Simulation summary

Crystal  Symmetry  System  Functional  Remark  Result
Zr₃VSe₈  R3̄m  two-dimensional structure, 1-layer  PBEsol+DMFT  -  maximum dynamically screened moment of a d shell in the paramagnetic state 1.341 μB; maximum instantaneous local moment of a d shell 2.078 μB; mass enhancement m*/m 2.172
NaAlP₂S₆  Fdd2  Br atom occupying a S lattice site (site 2 of 3), 1 in every 24 substituted  r2SCAN  -  total spin magnetic moment of the cell 1 μB; largest atomic spin magnetic moment 0.228 μB
cinnabar-type mercuric telluride  -  As atom occupying a Hg lattice site, 1 in every 12 substituted  rev-vdW-DF2  doubtful: it includes the strain energy of another functional's geometry  ΔE_sub 0.72 eV
AuInTe2  -  neutral Au vacancy in a sheet, 32-atom cell, from the pure elements  r2SCAN+D3(BJ)  doubtful: it includes the strain energy of another functional's geometry  E_form 0.67 eV
Ni2AuIn4  R-3m  -  HSE06  doubtful: it includes the strain energy of another functional's geometry  formation energy from the elements -0.17 eV per atom
Tl₂TeCl₄I₂  I4/m  -  HSE06  -  calculated energy band gap 2.62 eV
VSn₂TaTe₂Se₆  Pm  -  rev-vdW-DF2  -  DOS near EF (about ±0.4 eV) 0.499 states/eV per atom; spin polarization around the Fermi energy 15.29 %; largest atomic spin magnetic moment 0.649 μB; E_mix (ref. VSn₂TaSe₈ and VSn₂TaTe₈, both P2/m) -2.954 meV/atom
UIrSi₃ (100) surface  I4mm  thickness t = 4.1 Å  PET-OMat-S (machine-learned potential)  -  surface energy γ 1.36 J/m²
MnB2TiO6  R-3  neutral Ti vacancy, 40-atom cell  HSE06  -  calculated energy of the lowest unoccupied state relative to the highest occupied state 1.322 eV; total spin magnetic moment of the cell 16 μB; largest atomic spin magnetic moment 3.864 μB
IrPd₃Ni₄Si₈  Cm  -  optPBE-vdW  -  DOS near EF (about ±0.4 eV) 0.301 states/eV per atom
Fe₅Si (010) surface  Cmmm  thickness t = 11.8 Å  N12  -  calculated energy band gap 0.00 eV
zinc aluminate spinel  Fd3̄m  Be atom occupying an Al lattice site, 1 in every 8 substituted  r2SCAN  -  cell parameter a 8.041 Å; average distance from the dopant site to its 6 nearest neighbors 1.892 Å; volume change per atom -1.474 %
Al₂BPAs₂ (112̄0) surface  P3m1  thickness t = 9.4 Å  LDA  -  VBM depth below vacuum 5.14 eV
SrCaCu₂P₂ (112̄0) surface  P3̄m1  thickness t = 4.0 Å  PET-MAD-S 1.6 (machine-learned potential)  -  surface energy γ 1.06 J/m²
CdIn2O4  I41/amd  -  HSE06  -  calculated widest band gap in the vicinity of the Fermi level 2.550 eV; calculated energy of the lowest unoccupied state relative to the highest occupied state 2.550 eV
PtNiO₂  R3̄m  -  r2SCAN  not the ground state  net spin moment 0.27 μB per atom
Sb₂AsS₂  C2/m  Ni atom occupying a Sb lattice site (3-fold site), 1 in every 12 substituted  HISS  -  calculated widest band gap in the vicinity of the Fermi level 0.744 eV; calculated energy of the lowest unoccupied state relative to the highest occupied state 0.000 eV; total spin magnetic moment of the cell 1 μB; largest atomic spin magnetic moment 1.162 μB
MgZnBi  -  neutral Mg-on-Bi antisite in a sheet, 24-atom host supercell  PBEsol  doubtful  electron work function 3.88 eV
SnGe₃STe₂Se  P1  -  vdW-DF-cx  doubtful: it includes the strain energy of another functional's geometry  E_mix (ref. SnGe₃STe₃ and SnGe₃SSe₃, both Pm) -3.203 meV/atom
wurtzite manganese(II) selenide (101̄0) surface  -  thickness t = 10.8 Å  PBEsol  not the ground state  surface energy γ 0.42 J/m²
Y₄CNS₂  P2/m  -  HISS  -  calculated energy band gap 0.00 eV
Ti₃Nb₂Al₂ (101̄1) surface  R3̄m  thickness t = 7.6 Å  HSE06  doubtful: it includes the strain energy of another functional's geometry  surface energy γ 2.41 J/m²
CdHg₄Zn₃S₈  P3m1  neutral Hg-site vacancy (site 3 of 4), 48-atom host supercell  r2SCAN+D3(BJ)  doubtful: the moment doesn't fit the electron count, so bands are partly filled on this k-mesh  total spin magnetic moment of the cell 1.249 μB; largest atomic spin magnetic moment 0.190 μB
pyrite-type palladium pernitride  -  As atom occupying a Pd lattice site, 1 in every 16 substituted  rMS-RPBEl  doubtful: it includes the strain energy of another functional's geometry  ΔE_sub 1.42 eV